DFT results

Q: What does HSE06 give for the (10-10) surface of ZrTaAlC [P63mc] (13.7 Å film)?
A: The work function is 3.93 eV.

Q: What does rVV10 give for Cu₂AuRh [P4/mmm, No. 123]?
A: The density of states within about 0.2 eV of the Fermi level is 1.027 states/eV per atom and the mean Fermi velocity is 2.956 10⁵ m/s.

Q: What does AM05 give for a bismuth dopant on a cadmium site in CdCaK₂Sb₂ [P4̄m2, No. 115] (1 in 4) (remark: doubtful: the moment doesn't fit the electron count, so bands are partly filled on this k-mesh)?
A: The computed gap between filled and empty levels is 0.000 eV.

Task: estimate the HISS result for the (112̄0) surface of α-strontium monouranate (7.8 Å film).
Answer: computed smallest direct gap 4.360 eV

Task: estimate the PBEsol result for Cd2SnPbAs2Sb2 [C2].
Answer: density of states within about 0.4 eV of the Fermi level 0.156 states/eV per atom and energy of mixing from CdSnAsSb and CdPbAsSb in the I212121 structure -0.063 meV/atom

Q: What does r2SCAN give for a thallium dopant on a tin site (next to 1 Ge, 1 Si and 2 Sn) in SnGe₂Si₄ [P1, No. 1] (1 in 4)?
A: The density of states within about 0.4 eV of the Fermi level is 0.053 states/eV per atom.

Q: What does r2SCAN+D3(BJ)-ATM give for the (110) surface of HgCdTe₂ [I4̄2d, No. 122] (9.2 Å film)?
A: The ionization energy is 5.31 eV.

Q: What does PBEsol+DMFT give for As substituting for P (9-fold site) in Mn3Ru3ZnP4 [P-6m2] (1 in 12)?
A: The largest lasting moment of a d shell in the paramagnet is 2.424 μB and the largest instantaneous moment of a d shell is 2.914 μB.

Task: estimate the r2SCAN+D3(BJ) result for TaIr2RuSi2 [I4mm].
Answer: volume 13.5 Å³/atom

Task: estimate the vdW-DF-cx result for Ga₂Mn₂Si [P3̄m1, No. 164] (remark: doubtful: it includes the strain energy of another functional's geometry).
Answer: formation energy -0.14 eV/atom

Task: estimate the HSE06 result for a tungsten dopant on a molybdenum site in VMoO₅ (vanadyl molybdate) [P4/n, No. 85] (1 in 4) (remark: doubtful).
Answer: net spin moment of the cell 4 μB

Task: estimate the PBEsol result for the (100) surface of GaNbZr [I4/mmm, No. 139] (5.7 Å film).
Answer: surface energy 2.37 J/m2

Task: estimate the r2SCAN result for the (100) surface of Zn₅Pd₂Ir [I4/mmm, No. 139] (3.9 Å film).
Answer: work function 4.27 eV

Task: estimate the MACE-MPA-0 (machine-learned potential) result for a neutral P vacancy (next to 7 Co and 2 Nb) in Nb2Co12P7 [P-6] (42-atom cell, from the pure elements).
Answer: formation energy 3.31 eV

Q: What does rev-vdW-DF2 give for 1T-SnSSe?
A: The formation energy is -0.41 eV/atom.

Q: What does PBEsol give for Ir₅Fe [Cm, No. 8]?
A: The volume is 13.7 Å³/atom.